Calculated properties

PBEsol run on trigonal Ga3Ge2RuSc3 (space group P31m, No. 157) finished: DOS near EF (about ±0.4 eV) = 0.334 states/eV per atom
LDA run on tetragonal Ga3In5Te8 (space group I4/mmm, No. 139), neutral hydrogen in an interstitial position, 32-atom cell, from the pure elements (remark: doubtful: it includes the strain energy of another functional's geometry) finished: energy of formation = 0.15 eV